As1 Ga1 [F4̄3m], vacancy on the Ga sublattice at the As core of the perfect 60° dislocation, Burgers vector 1/2⟨110⟩, line along ⟨110⟩, glide plane (111), core structure: glide set, with a 5/7 ring and a single period, one defect per 16.0 Å of line
functional: r2SCAN meta-GGA
remark: not checked against measurements
charge transition level ε(+1/-1) in the bulk, relative to the VBM: 0.19 eV
charge transition level ε(-1/-2) in the bulk, relative to the VBM: 0.30 eV
charge transition level ε(-2/-3) in the bulk, relative to the VBM: 0.53 eV

Ga1 Sb1 [F4̄3m], interstitial H at the core of the 30° Shockley partial dislocation with Sb core atoms, Burgers vector 1/6⟨112⟩, line along ⟨110⟩, glide plane (111), core structure: glide set, with its core atoms paired along the line, one defect per 17.3 Å of line
functional: r2SCAN meta-GGA
remark: not checked against measurements
charge transition level ε(+1/-1) in the bulk, relative to the VBM: 0.31 eV

GaP [F-43m], interstitial Cu at the P core of the Lomer edge dislocation, Burgers vector 1/2⟨110⟩, line along ⟨110⟩, glide plane (001), core structure: 5/7 ring, one defect per 15.4 Å of line
functional: r2SCAN meta-GGA
remark: not checked against measurements; includes the potential of a charged line, which depends on the cell; the crystal between the cell's cores is strongly sheared
core-site defect level (+1/-1) above bulk Ev: 0.63 eV

Si [Fd-3m], N on Si's site at the 90° Shockley partial, Burgers vector 1/6⟨112⟩, line along ⟨110⟩, glide plane (111), core structure: glide set, with the single-period reconstruction, one defect per 15.4 Å of line
functional: r2SCAN meta-GGA
remark: not checked against measurements
core-site defect level (0/-1) above bulk Ev: 0.39 eV
charge transition level ε(+1/0) in the bulk, relative to the VBM: 0.14 eV
charge transition level ε(0/-1) in the bulk, relative to the VBM: 0.68 eV

SiC [P63mc], Ga on Si's site at the C core of the Frank partial of vacancy type, 4H polytype, Burgers vector 1/4[0001], line along ⟨11-20⟩, fault plane (0001), lowest core structure found, one defect per 12.3 Å of line
functional: r2SCAN meta-GGA
remark: not checked against measurements
core-site defect level (+1/0) above bulk Ev: 1.05 eV
core-site defect level (0/-1) above bulk Ev: 1.26 eV
charge transition level ε(0/-1) in the bulk, relative to the VBM: 0.13 eV